Task: estimate the HISS result for interstitial H near the interfaces of the ZrO2/SiO2 stack on Si(001) (interface 2 (first one between SiO2 and ZrO2), 0.7 Å into a-SiO2, bonded to 1 O (charge +1) or 2 Zr (charge -1)) (remark: one site in one model; shallow levels aren't counted; its depth differs with its charge).
Answer: stable charge state q for E_F = E_V (Si) 1 e and stable charge state at the Si CBM -1 e